Simulation summary

La5RuSn2 [Pbam], (010) surface, 18.7 Å film by r²SCAN+D3(BJ)+SOC => vacuum work function 2.84 eV
Hg3Sr [#194], (0001)-oriented surface, 5.1-Å-thick slab by GGA-PBEsol => vacuum work function 3.45 eV
Zn2CaSi2 [#139], (100)-oriented surface, 6.3-Å-thick slab by GGA-PBEsol => vacuum work function 4.15 eV
Co2TiSc [#225], (110)-oriented surface, 6.4-Å-thick slab by LDA => vacuum work function 3.71 eV
NbPd [P4/mmm], (101) surface, 9.2 Å film by r²SCAN => vacuum work function 4.62 eV
ZnRh5 [#123], (101)-oriented surface, 13.1-Å-thick slab by HSE => vacuum work function 4.62 eV
Sn2Hf6Ge [#189], (10-10)-oriented surface, 13.1-Å-thick slab by HSE => vacuum work function 3.99 eV
ordered Hf0.5Ti0.5N [#194], (11-20)-oriented surface, 4.6-Å-thick slab by HSE => vacuum work function 3.28 eV
Sn2Rh4YCa [#187], (11-20)-oriented surface, 11.1-Å-thick slab by r²SCAN+SOC => vacuum work function 3.97 eV
Ga3CuBa [#107], (100)-oriented surface, 6.6-Å-thick slab by r²SCAN+D3(BJ)-ATM => vacuum work function 3.33 eV
Al3Ga2O8 [#12], (100)-oriented surface, 4.5-Å-thick slab by HISS => vacuum work function 7.48 eV
ZnMg3Ca [#11], (001)-oriented surface, 7.8-Å-thick slab by r²SCAN => vacuum work function 3.12 eV
Au8Pd2Y, (100)-oriented film, about 7 Å thick, orientation given in the ordered crystal's axes, with silver in place of the outermost gold by MVS => vacuum work function 4.36 eV
Nb4SiBi2 [I4/mcm], (100) surface, 10.5 Å film by GGA-PBEsol => vacuum work function 4.27 eV
TlVF2 [#166], (11-20)-oriented surface, 6.5-Å-thick slab by r²SCAN+D3(BJ)-ATM => vacuum work function 3.03 eV
Sn2AsTe [#160], (11-20)-oriented surface, 8.2-Å-thick slab by vdW-DF-cx => vacuum work function 4.34 eV
FrCuF3 [I4/mcm], (100) surface, 9.9 Å film by GGA-PBEsol (remark: doubtful) => vacuum work function 5.85 eV
Rh2AgZn3 [P4/mmm], (110) surface, 8.6 Å film by HISS => vacuum work function 4.57 eV
IrV3Zr2 [#194], (10-10)-oriented surface, 13.3-Å-thick slab by r²SCAN => vacuum work function 3.60 eV
L21 GaPd2Sc, (110)-oriented surface, 20.0-Å-thick slab by HSE => vacuum work function 3.94 eV
Mo2WSi6 [#69], (010)-oriented surface, 7.8-Å-thick slab by SG4 => vacuum work function 4.41 eV
MnFe4Al3 [P4/mmm], (110) surface, 6.0 Å film by HSE (remark: doubtful) => vacuum work function 4.53 eV
W4TaTi3 [#35], (100)-oriented surface, 7.9-Å-thick slab by r²SCAN+D3(BJ) => vacuum work function 3.82 eV
Nb2Co3Sn, (10-10) film, about 9 Å thick (on the ordered crystal's own axes), with Ni for the outermost Co by HSE03+SOC => vacuum work function 4.26 eV